Relaxed structures from a DFT study of the aqueous oxidation of the Si-H bond of SiH(OH)2-H by HO2⁻; 3 further explicit waters, multistep oxidation

They can include metastable forms and fragments. Learned potentials proposed many of the starting structures.

The reactants' complex (11 H, 7 O and 1 Si atoms, charge -1, singlet), relaxed in B3LYP-D4 in a continuum of water:
19
pbc="F F F"
O 0.556 2.023 -1.41
Si -0.916 1.544 -0.784
O -0.728 0.541 0.459
H -1.692 0.898 -1.886
O 2.319 0.147 -0.327
O 1.776 0.069 1.01
O 1.484 -2.201 -1.283
O -0.932 -2.035 -0.067
O -1.754 1.036 2.859
H 1.291 1.411 -1.175
H -1.616 2.81 -0.422
H 0.789 0.268 0.855
H -1.363 0.875 1.952
H 2.085 -0.75 -0.711
H 0.582 -2.224 -0.862
H -1.688 -2.168 -0.658
H -0.918 -1.048 0.133
H -1.233 1.764 3.227
H 1.958 -2.959 -0.911

The products' complex (11 H, 7 O and 1 Si atoms, charge -1, singlet), relaxed in B3LYP-D4 in a continuum of water:
19
pbc="F F F"
O 1.201 1.986 -0.213
Si -0.418 1.862 0.181
O -0.534 1.465 1.797
H -1.814 -0.508 -0.103
O -1.2 0.837 -0.762
O -2.087 -1.396 0.294
O 0.229 -0.819 -2.198
O 0.179 -1.252 1.902
O 2.023 -0.722 -0.177
H 1.679 1.129 -0.216
H -0.906 3.26 0.115
H -0.29 0.53 1.994
H -2.887 -1.212 0.808
H -0.336 -0.139 -1.702
H 0.54 -0.364 -2.994
H -0.63 -1.454 1.375
H 0.894 -1.181 1.231
H 1.477 -0.881 -0.992
H 2.881 -1.141 -0.338

An intermediate (11 H, 7 O and 1 Si atoms, charge -1, singlet), relaxed in B3LYP-D4 in a continuum of water:
19
pbc="F F F"
O 1.085 -3.414 0.244
Si 1.19 -1.657 0.146
O -0.283 -1.438 -0.695
H 2.39 -1.662 -0.745
O 1.375 0.168 0.354
O 1.642 0.921 -0.863
O -0.939 0.94 -1.809
O -0.297 1.548 1.907
O -2.229 2.384 0.189
H 1.296 -3.87 -0.585
H 1.147 -1.581 1.639
H -0.712 -2.272 -0.936
H -1.565 2.113 0.875
H 0.736 1.051 -1.246
H -0.871 0.027 -1.438
H 0.345 1.042 1.33
H 0.223 2.263 2.302
H -3.066 1.992 0.48
H -1.467 1.446 -1.148
